| Formula | System | Functional | Remark | Binding energy per atom against free atoms (positive if bound) [eV] |
|---|---|---|---|---|
| Ni2 cluster on H-terminated Si(111) (one H per top Si atom) | most stable structure found, including reactions with the surface | rev-vdW-DF2 | the same calculation in r2SCAN+rVV10 missed its lab check; it reacts with the surface, and a lower structure may well be missing; the program warned about an electronic state | 3.83 |